Simulation summary

| Compound | Symmetry | Case | measured | Functional | Remark | Result |
|---|---|---|---|---|---|---|
| ordered HgS0.4Te0.6(100) | I-4m2 | 4.4 Å thick | - | rMS-RPBEl | doubtful: the cells may differ in a second way, such as a distortion that only some of them made, so their differences needn't come from the stated change | computed band gap 0.97 eV |
| VNiGe(001) | Pnma | 3.5 Å thick | - | LDA (VWN) | doubtful: it includes the strain energy of another functional's geometry | surface energy 2.15 J/m2 |
| Ag2Cu7(110) | I4/mmm | 7.7 Å thick | - | DFT (LDA) | doubtful: it includes the strain energy of another functional's geometry | surface energy 1.67 J/m2 |
| LaHfRh2 | P4/mmm | neutral missing rhodium atom, simulation box of 32 atoms | - | r²SCAN+D3(BJ)-ATM | - | density of states within about 0.4 eV of the Fermi level 0.758 states/eV per atom |
| Hf2ZrNbS8 | Pm | - | - | DFT (r2SCAN) | - | density of states within about 0.4 eV of the Fermi level 0.308 states/eV per atom |
| V4W3Mn(110) | P4/mmm | 10.6 Å thick | - | DFT (r2SCAN) | - | computed band gap 0.00 eV |
| Ta2Mo5(101) | I4/mmm | 9.4 Å thick | - | DFT (r2SCAN) | - | density of states within about 0.2 eV of the Fermi level 0.967 states/eV per atom |
| NbAl2 | P2/m | - | - | SCAN | - | density of states within about 0.4 eV of the Fermi level 0.400 states/eV per atom |
| La2Ni3Si2(110) | C2/m | 10.4 Å thick | - | hybrid DFT (HSE06) | doubtful: it includes the strain energy of another functional's geometry | surface energy 1.32 J/m2 |
| TaRh8(100) | I4/mmm | 8.1 Å thick | - | N12 | - | density of states within about 0.2 eV of the Fermi level 1.379 states/eV per atom |
| Pt2Au3Ag2 | C2/m | - | - | EAM (force field) | - | bulk modulus 162 GPa |
| PtAg3 | P-6m2 | - | - | r²SCAN+rVV10 | - | density of states within about 0.4 eV of the Fermi level 0.315 states/eV per atom |
| Ni2CuAl(110) | Pmmm | 4.1 Å thick | - | optPBE-vdW | - | density of states within about 0.2 eV of the Fermi level 0.678 states/eV per atom |
| Ba2ZrRuO6 | Fm-3m | neutral antisite zirconium on the barium sublattice, 30 atoms per supercell, pure elements as reference | - | SevenNet-l3i5 (machine-learned potential) | - | formation energy 0.87 eV |
| Sc3Pd2(110) | P4/mmm | 4.6 Å thick | - | DFT (PBEsol) | - | work function 3.31 eV |
| CsCl-type ScIr(110) | - | 13.5 Å thick | - | DFT (PBEsol) | - | computed band gap 0.00 eV |
| TlInF3(110) | C2/m | 8.4 Å thick | - | DFT (PBEsol) | - | electron affinity 3.47 eV |
| ordered Sn0.5Ge0.5Te | Pmc21 | free-standing 2D crystal, 2 layers thick | - | hybrid DFT (HSE06) | doubtful: the cells may differ in a second way, such as a distortion that only some of them made, so their differences needn't come from the stated change | computed band gap 0.76 eV |
| stannite Cu2ZnGeSe4 | I-42m | Ir substituting for Ge, 1 in 4 | - | r²SCAN+SOC | - | substitution energy 1.71 eV |
| In2SbTe | P4/mmm | - | - | MACE-MPA-0 (machine-learned potential) | without LO-TO splitting | highest zone-center phonon frequency 107 cm-1 |
| Pt3Pd3Ge2Si | P3 | neutral antisite silicon on the germanium sublattice (3-fold site), simulation box of 27 atoms | - | DFT (PBEsol) | - | mean outward shift of the defect site's first shell of neighbours -0.070 Å; largest shift of a host atom 0.095 Å |
| LaVO3 | Pnma | - | a = 5.554, c = 7.85 Å (Guinier X-ray diffraction, on the paper's own axes) | DFT (r2SCAN) | not the ground state | lattice constant c 5.541 Å |
| Ca4Fe4P4C3N | I4mm | - | - | PET-OMat-S (machine-learned potential) | - | shear modulus (Hill average) 61.46 GPa; Young's modulus (Hill average) 155.6 GPa; highest zone-centre vibration of the computed cell 912.4 cm⁻¹; energy of mixing from CaFePN and CaFePC in the P4/nmm structure -1.186 meV/atom; Poisson's ratio (Hill average) 0.265; longitudinal speed of sound in a polycrystal 6.879 km/s |
| Co2TeO3Cl2 | P21/m | free-standing 2D crystal, 2 layers thick | - | r²SCAN+rVV10 | - | cleavage energy 0.80 J/m2 |